Q: What does harmonic transition-state theory on rev-vdW-DF2 give for the decomposition of surface-bound Zn(C2H5)Cl to surface-bound Zn(C2H5) and chlorine adatom on Ru(0001) (remark: this method missed its lab check on barriers; no saddle, as the path falls straight to the products; a reactant or product has no intact minimum)?
A: The log10 kb (s⁻¹ per site, unit coverages) at 300 °C is 3.6.

Task: estimate the harmonic transition-state theory on optB88-vdW//rev-vdW-DF2 result for *Si2H6 → *SiH3SiH2 + *H on N(CH3)2*-precovered Mo(110), 2.7 N(CH3)2* nm⁻² (slab area 1.12 × 10⁻¹⁴ cm² per cell) (remark: the same calculation in rev-vdW-DF2 missed its lab check on clean surfaces' barriers; the layer rearranges into a higher form than its reference, and a lower one may exist; an adsorbate has partly split; an adsorbed state may be short-lived; no saddle was found on the path; may be too fast, as any rise to the separated fragments isn't counted; a reactant or product has no intact minimum; further bonds break past the saddle).
Answer: log10 kb (s⁻¹ per site, unit coverages) at 300 °C -12.9

Task: estimate the harmonic transition-state theory on r²SCAN+rVV10//rev-vdW-DF2 result for the reaction NH* + O* → OH* + N* on Si-terminated tetragonal MoSi2(112) (remark: the same calculation in rev-vdW-DF2 missed its lab check on barriers; the surface itself rearranges).
Answer: log10 kb (s⁻¹ per site, unit coverages) at 300 °C 6.6